Formula; Case; Method; Remark; Result
α-cristobalite SiO₂(101) slab with single (Q3) silanols at a coverage of 4.9 nm⁻²; "Cl atom (in Cl3HOTa; bonded to Ta; Cl-Ta 2.38 Å; one of 2 alike) of the adsorbed product of the step O-TaCl4* + H2O → O-TaCl3(OH)* + HCl (earlier: TaCl5 binds at O-H and loses Cl as HCl), 0.61 nm⁻² coverage"; r²SCAN on r²SCAN+rVV10 geometries; the product may have lower forms; "initial-state Bader charge of Cl (no core hole) -0.60 e; final-state partial charge on Cl from Bader analysis, including the charge of the core hole 0.08 e; Bader electrons gained by the adsorbate upon core-hole creation (overestimates the charge transfer) 0.19; range (max − min) of Cl 2p3/2 shifts over like atoms in the initial-state approximation 0.22 eV"
Ru(0001) with a quarter monolayer of atomic oxygen adsorbed at hcp hollows in a (2×2) arrangement; "Cl atom (bonded to Hf, and to Ru of the surface; one of 2 alike) of intact adsorbed HfCp2Cl2, 0.99 nm⁻² coverage"; r²SCAN on r²SCAN+rVV10 geometries; -; "initial-state Bader charge of Cl (no core hole) -0.60 e; final-state partial charge on Cl from Bader analysis, including the charge of the core hole -0.04 e; Bader electrons gained by the adsorbate upon core-hole creation (overestimates the charge transfer) 0.48"
clean α-Al₂O₃(0001) slab; Cl atom (bonded to Zr) of intact adsorbed ZrCl4, 0.73 nm⁻² coverage; r²SCAN on r²SCAN+rVV10 geometries; -; "initial-state Bader charge of Cl (no core hole) -0.62 e; final-state partial charge on Cl from Bader analysis, including the charge of the core hole 0.06 e; Bader electrons gained by the adsorbate upon core-hole creation (overestimates the charge transfer) 0.21"